Computed values

## bismuth antimonide (R-3m), (0001) face
r²SCAN+D4 results
work function: 3.70 eV

## NbRe<sub>2</sub>Rh<sub>5</sub> (Pmmn), (001) face
DFT-r2SCAN results
work function: 4.44 eV